{"compound": "(001)-oriented Au₃GeLa₄ surface", "space_group": "Pmm2, no. 25", "method": "RPBE", "adsorption energy of N by RPBE [eV]": -0.78}
{"compound": "(112)-oriented AlCa₂Cu₃Ge₄ surface", "space_group": "P4̄m2, no. 115", "method": "RPBE", "adsorption energy of N by RPBE [eV]": 0.02}